First-principles data

DFT (r2SCAN) run on Cu₄LaSr (space group Pmmm, no. 47) finished: mean formation energy of a set of vacancies = 1.18 eV